DFT results

gaseous CI2, name: diiodomethylene | r2SCAN-D4//ωB97X-D3(BJ) | triplet energy relative to the singlet (without ZPE) 0.17 eV
reaction Mo(CH$_{3}$)F$_{4}$* + H* → MoF$_{4}$* + CH$_{4}$* on the Mo(110) surface | rev-vdW-DF2 (remark: this method puts whole depositions too far uphill) | reaction energy E$_{rxn}$, non-interacting separate adsorbates -0.08 eV
reactant complex of the gas-phase reaction MoH2Cp2 + Si(OH)(OSiH3)3 → MoH(OSi(OSiH3)3)Cp2 + H2, singlet; second reactant: a molecular model of a lone silanol; surface modeled: silica | PBE0-D3(BJ)//ωB97X-D3(BJ) (remark: not checked against measurements) | enthalpy relative to the separated reactants at 298 K -51.2 kJ mol⁻¹
diamond cubic Si, Hf$_{\mathrm{i}}$, charge 0, spin 1, about C3v symmetry, nucleus: Si with 4 Si at 2.32 to 2.49 Å and 1 Hf at 2.47 Å, 2.47 Å from the atom with the most spin | HSE06 (remark: the ground state is unsure; sensitive to the k-mesh; the isotropic part lacks core polarization) | ²⁹Si HFC A$_{xx}$ (principal value of smallest magnitude) 6.70 MHz | median-magnitude eigenvalue of A(²⁹Si) 7.89 MHz | ²⁹Si HF tensor principal value A$_{ii}$ (largest in magnitude) 7.89 MHz
gas-phase dissociation ZrCl(NMe2) → Zr(NMe2) + Cl | CCSD(T)//ωB97X-D3(BJ) (remark: not checked against measurements; a ground state's spin is unsure) | bond dissociation energy (BDE) at 0 K 5.08 eV
gaseous LuH3, name: lutetium trihydride | CCSD(T)//ωB97X-D3(BJ) (remark: not checked against measurements) | vertical IE 9.69 eV | adiabatic IE with rearrangement upon ionization 7.53 eV | vertical electron affinity (VEA) 0.33 eV | EA_ad 0.86 eV | vertical electron detachment energy of the anion 1.01 eV
free-standing (111) slab of monoclinic (P21/c) HfO$_{2}$ with 3 cation layers, adsorbate density 4 H$_{2}$O/49 Å² on each face | r2SCAN+rVV10 (remark: not checked against measurements) | average bond length of surface OH bridging 2 metal atoms 2.14 Å | ⟨q$_{Bader}$⟩ of μ_2-OH at the surface -0.69 e | mean cation–H$_{2}$O bond distance for 1-fold coordinated H$_{2}$O at the surface 2.37 Å | net Bader charge averaged over surface H$_{2}$O units each bonded to 1 metal ion 0.02 e
bare Ru(0001), reaction HfCpCl3 → Hf(C5H5)Cl2* + Cl* (HfCpCl3 = trichloro(cyclopentadienyl)hafnium) at a full inhibitor layer of bis(dimethylamino)dimethylsilane (bound by SiMe2(NMe2)2 → SiC6H17N2* + ½ H2; 1.9 per nm²), less one molecule per cell,, 1.57 nm² cell, gas at 10 Pa | transition-state theory on rev-vdW-DF2//r2SCAN+rVV10 (remark: not checked against measurements; with estimated vibrations) | Arrhenius activation energy referenced to the adsorbed state at 250 °C 0.24 eV | log k (base 10, k in s⁻¹) for the surface reaction from the adsorbed state at 250 °C 10.8 | common logarithm of the rate coefficient for the reverse process (per second) at 250 °C 9.7 | log10 of the site-normalised forward rate (s⁻¹) at 250 °C, reverse step neglected 4.1